Simulation summary

With rev-vdW-DF2, we obtain for an ordered monolayer of the alcohol C10H5F17O (R-OH → RO* + ½ H2, R = 1H,1H,2H,2H-perfluorodecyl) on bare Ni(111) (2.4 molecules per nm², 1 per cell) (remark: not checked against measurements; uncertain by about 0.2 μB) a spin moment of the ferromagnetic slab after coating minus that before of 0.0 μB per molecule.